When an N atom (in N2; bonded to N) of reacted N2O (split into N2 (on Cu) and O (on Cu)) on clean Cu(111) (coverage 1.14 per nm²) is calculated with PBEsol ΔSCF on r2SCAN+rVV10 geometries (remark: other products may be lower), the binding energy of the N 1s photoemission line (zero at the Fermi level, calibrated using one measured line) is 399.72 eV.

When an O atom (bonded to 1 Ga and 3 Zn; 2.95 Å from the defect) at an O vacancy (charge 0; the missing O was bonded to 1 In and 3 Zn; nearest metals Zn at 1.5 Å, Zn at 1.7 Å, In at 1.9 Å, Zn at 2.5 Å and Zn at 3.6 Å) in amorphous phase of In-Ga-Zn-O with 1:1:4 cation stoichiometry is calculated with DFT (r2SCAN) (remark: such values missed their lab check; a learned potential made the glass), the C_Q(¹⁷O) is -2.99 MHz and the η (EFG) is 0.58.

We ran DD-PBE0 on HSE06 geometries on the (Ga_Zn–Zn_Ga) defect complex in monoclinic InGaZnO4 [P2/m] (Ga and Zn ordered in rows, charge +1, spin 1/2, about C1 symmetry, nucleus: Zn with 4 O at 1.93 to 2.05 Å, part of the defect, 2.49 Å from the atom with the most spin) (remark: the isotropic part lacks core polarization) and found that its isotropic hyperfine coupling constant of ⁶⁷Zn is -24.4 MHz and its Zn-67 anisotropic HFCC A_dip (A∥ = A_iso + 2A_dip) is 2.31 MHz.

When the reaction TiH3(SH)(g) → TiH2(SH)(g) + H(g) is calculated with PBE0-D3(BJ)//ωB97X-D3(BJ) (remark: not checked against measurements), the bond dissociation energy at 0 K is 2.19 eV.

We ran r2SCAN+rVV10 on a nonpolar o-phase (Pbcn) ZrO2 (101) film with 8 layers of metal ions and vacuum on both sides (indexed on a 5.0 × 5.6 × 5.2 Å cell, with 3 H2O taken up on each face per 41 Å² cell) (remark: not checked against measurements; the Pbcn crystal isn't quite a minimum) and found that its mean cation Bader charge QB in cation layer 1 from the surface, averaged over the upper and lower faces is 2.68 e, its mean cation Bader charge QB in cation layer 2 from the surface, averaged over the upper and lower faces is 2.69 e, its mean cation Bader charge QB in cation layer 3 from the surface, averaged over the upper and lower faces is 2.68 e and its mean cation Bader charge QB in cation layer 4 from the surface, averaged over the upper and lower faces is 2.68 e.

When an O atom (neighbours In at 2.04 Å (which has 6 O), In at 2.14 Å (5 O), In at 2.15 Å (7 O); 3.4 Å from the defect) at an O vacancy (charge 0; the missing O was bonded to 1 In and 2 Ga; nearest metals Ga at 1.4 Å, Ga at 1.6 Å, In at 2.6 Å, In at 3.8 Å and In at 3.9 Å) in indium gallium oxide (amorphous, 1 In per 1 Ga) is calculated with r2SCAN with half a core hole (remark: such values missed their lab check; a learned potential made the glass), the defect-induced shift of the same atom's O K-edge onset is -0.45 eV and the O K-edge XAS centroid shift vs. the same atom in the defect-free structure is 0.24 eV.

We ran DFT (r2SCAN) on the Σ17(530)[001] symmetric tilt grain boundary of fcc silver (remark: not checked against measurements) and found that its ideal work of separation is 1.68 J/m2.

When w-Al0.67Sc0.33N:La with La at 16.7% of cation sites ((0001) film at -3% biaxial strain, one quasi-random Al24Sc16La8N48 cell, single domain) is calculated with r2SCAN+rVV10 (remark: not checked against measurements), the piezoelectric stress coefficient e33 is 1.64 C m⁻², the piezoelectric stress coefficient e31 is -0.77 C m⁻², the piezoelectric stress coefficient e15 is -0.91 C m⁻² and the e31,f is -1.59 C m⁻².

When the aqueous-phase conversion of [Ru(H2O)6]³⁺ to [RuI(H2O)5]²⁺ by coordination of I⁻ and loss of H2O is calculated with ωB97M-V/C-PCM//B3LYP-D4 with no outer waters (remark: the same calculation in ωB97M-V/SMD missed its lab check), the log10 of the complex formation constant at 25 °C is 13.6.

When an O atom (bonded to 1 In and 3 Ga; 2.55 Å from the defect) at interstitial H (charge -1; as a hydroxyl; nearest metals Ga at 2.3 Å, Ga at 2.4 Å, In at 2.6 Å, Ga at 2.8 Å and Ga at 3.0 Å) in indium gallium oxide (amorphous, 1 In per 5 Ga) is calculated with HSE06 on r2SCAN geometries (remark: such values missed their lab check; a learned potential made the glass; metals trap two of the electrons, and in HSE06 such forms are almost never as stable as charge +1), the C_Q(¹⁷O) is -2.63 MHz.

We ran r2SCAN+rVV10//rev-vdW-DF2 on AlH2(CH2CHCH2) on the Al/Ir-terminated (110) surface of IrAl (remark: the same calculation in rev-vdW-DF2 missed its lab check on binding energies; a bond is so stretched that an adsorbate may be little more than its pieces) and found that its harmonic ΔG_ads at 200 °C, 10 Pa is -2.94 eV, its harmonic ΔG_ads at 300 °C, 10 Pa is -2.68 eV and its harmonic ΔG_ads at 400 °C, 10 Pa is -2.42 eV.

When monoclinic Hf0.5Zr0.5O2, space group P21/c, doped with lutetium (6.25% of cation sites) and containing 1.56% compensating oxygen vacancies (clamped to the polar phase's (001) plane at -2% biaxial strain, in its own lowest orientation, one quasi-random Hf15Zr15Lu2O63 cell) is calculated with r2SCAN+rVV10, the CN_eff(O) is 3.4 and the average length of bonds to O is 2.117 angstrom.

We ran r2SCAN-D4//PBE0-D3(BJ) on the gas-phase reaction Ca(acac)2 → Ca(acac) + acac (acac: acetylacetonato) (remark: not checked against measurements) and found that its bond dissociation energy at 298 K (as an enthalpy) is 506.6 kJ mol⁻¹.

When a bilayer of α-In2Se3 (fourfold side down) on α-In2Se3 (fourfold side up) in AcBbA BcCaB stacking (at +1% biaxial strain, sites lettered from the bottom, anions in capitals) is calculated with optB86b-vdW (remark: not checked against measurements; a layer's own planes slip at some shifts, so it may keep its form only by symmetry), the electrostatic potential jump from the vacuum below to the vacuum above is -6.2 mV, the wavenumber of the rigid-layer shear mode is 12.5 cm⁻¹, the rigid-layer breathing mode frequency is 21.5 cm⁻¹ and the electrostatic potential offset Δφ of the upper layer relative to the lower (averaged over atomic positions) is -6.6 mV.

When HfO2 (Pca2₁) (stress-free, uniform polarization reversal through the tetragonal structure) is calculated with DFT (r2SCAN) (remark: not checked against measurements), the ferroelectric switching energy barrier is 84.6 meV per formula unit.

When normal Ge-Ge bond near the interface between Ge(001) and GeO2 (1.1 Å into the Ge from interface 1, total charge 0, reaction: Ge-Ge + H2O → Ge-OH + H-Ge) is calculated with hybrid DFT (HSE06) (remark: one path at one site in one model; not checked against measurements), the IS energy referenced to the separated reactants, neutral site and gas-phase H2O is 0.07 eV, the ETS relative to neutral site + H2O(g) is 2.81 eV and the final-state energy, EFS, with the bare neutral site and H2O in the gas phase as the energy zero is 1.68 eV.

When the gas-phase proton-transfer reaction Ga(C2H5)3 + CH3OH → Ga(C2H5)2(CH3O) + C2H6 is calculated with PW6B95-D3(BJ)//ωB97X-D3(BJ), the enthalpy of reaction at 298 K is -96.7 kJ mol⁻¹.

When the gas-phase reaction AlMe2(StBu) → AlMe2(SH) + Me2C=CH2 is calculated with ωB97M(2)//PBE0-D3(BJ) (remark: not checked against measurements), the enthalpy of activation at 298 K (one step) is 241.7 kJ mol⁻¹.

When the formation of MoF5 and CH3F from MoF6 and CH3 via gas-phase abstraction is calculated with PW6B95-D3(BJ)//ωB97X-D3(BJ) (remark: the same calculation in ωB97M-V missed its lab check on transition metals' reaction enthalpies), the enthalpy of reaction at 298 K is -113.7 kJ mol⁻¹.

We ran HSE06 on r2SCAN+rVV10 geometries on polar o-ZrO2 co-doped with cation-site Sc (3.12%) and anion-site F (1.56%) (stress-free, one quasi-random Zr31ScO63F cell, lowest unconstrained path found for polarization reversal in 32 formula units) and found that its computed Eg (at the transition state) is 5.78 eV.

We ran ωB97M-V//r2SCAN+rVV10 with a CCSD(T) cluster correction on the reaction O-SiHCl2* + H2O → O-SiHCl(OH)* + HCl (co-reactant's ligand exchange; following O-H* + SiHCl3 → O-SiHCl2* + HCl; the grafted Si is bonded to one O of the surface) on α-cristobalite SiO2(101) with 4.9 single silanols per nm² (1.63 nm² cell) (remark: not checked against measurements) and found that its energy of adsorption before reaction, with negative values for bound states is -0.59 eV, its reaction energy with both reactants and products at infinite separation is -0.41 eV, its reaction energy from separated reactants to adsorbed products, before desorption is -0.67 eV and its desorption energy of the gaseous product is 0.26 eV.

We ran LAK ΔSCF on r2SCAN geometries on a Zn atom (neighbours O at 1.87, 1.94, 2.00 and 2.07 Å; nearest metal Zn at 3.02 Å; 2.45 Å from the defect) at interstitial H (charge +1; as a hydroxyl; nearest metals Zn at 2.3 Å, Zn at 2.4 Å, Zn at 2.5 Å, Zn at 2.7 Å and Zn at 3.0 Å) in gallium zinc oxide (amorphous, 1 Ga per 5 Zn) (remark: not checked against measurements; a learned potential made the glass; without the cell's charged background, about 0.2 eV higher per unit of positive charge) and found that its XPS chemical shift ΔEb of the Zn 2p level relative to its mean in the defect-free film is -0.14 eV.

We ran detailed balance with unit sticking on RPBE//rev-vdW-DF2 on NH3* on Si-terminated Mo5Si3(110) (remark: the same calculation in rev-vdW-DF2 missed its lab check on binding energies) and found that its log10 of the thermal desorption rate constant k_des in s⁻¹ at 200 °C is 11.8, its log10 of the thermal desorption rate constant k_des in s⁻¹ at 300 °C is 12.4 and its log10 of the thermal desorption rate constant k_des in s⁻¹ at 400 °C is 12.8.

When 4H-SiC:N (P63mc, [N] = 1.3×10²¹ cm⁻³, 2.78% of Si sites) (periodic array of neutral dopants, site beside 4 C (quasi-cubic), at the undoped r2SCAN lattice, third-lowest competing form, site symmetry 3m) is calculated with DFT (r2SCAN) (remark: not checked against measurements), the energy relative to the preferred form with site symmetry m is 0.38 eV, the mean nearest-neighbour distance of nitrogen is 1.777 angstrom, the minimum nearest-neighbour distance of N is 1.686 angstrom, the maximum nearest-neighbor (NN) distance d_max of N is 1.807 angstrom, the displacement of the N atom from its ideal lattice site is 0.04 angstrom and the spin magnetic moment per dopant atom is 0.53 Bohr magnetons.